{"formula": "N_O defect in a-In-Zn-O (In/Zn = 1/2)", "case": "originally four-coordinate O site, 1.94 Å to Zn, 2.17 Å to In, 2.17 Å to In, 2.32 Å to Zn", "xc": "DD-PBE0", "remark": "a learned potential made the glass; not checked against measurements, and a related check on crystals missed; a single hole may be bound too weakly; one site in one model; includes a lasting rearrangement of the glass", "effective electron correlation energy (U) [eV]": 0.67}
{"formula": "gas-phase abstraction SiH(N(CH3)2)3 + O → Si(N(CH3)2)3 + OH", "xc": "PW6B95-D3(BJ) on a saddle from the learned potential OrbMol-v2", "remark": "not checked against measurements; DFT didn't confirm this saddle", "triplet-path TS energy relative to the isolated reactants (electronic, no ZPE) [kJ mol⁻¹]": -29.4}
{"formula": "bixbyite diindium trioxide", "sg": "#206", "case": "As substitutional on O (AsO), overall spin moment 1 μB when the defect charge is +2, 0 μB when it is +1", "xc": "HISS + one-dimensional multiphonon theory with HSE06 coupling", "remark": "it has rearranged away from the named sites; one charge is never the lowest (negative U); other routes probably dominate; such values missed their lab check badly, and real capture can be far faster", "σ_n (direct multiphonon, 300 K, q = +2) [cm²]": 4.8e-16}
{"formula": "Si0.5Ge0.5(100)-(2×1), with one H on each dimer atom", "case": "reaction Si-H* + ZrCp(NMe2)3 → Si-Zr(C5H5)(NMe2)2* + HNMe2 (ligand exchange on a hydrogen-ended surface), 1.22 nm² cell", "xc": "RPBE//r2SCAN+rVV10", "remark": "not checked against measurements; a lower path may exist; one random arrangement of the alloy", "E_a (relative to the adsorbed state) [eV]": 0.73, "transition state energy with respect to the isolated reactants [eV]": 1.23, "reverse reaction barrier relative to the adsorbed product state [eV]": -0.02, "overall reaction barrier, maximum energy rise from any state to a subsequent state, including product desorption [eV]": 1.25}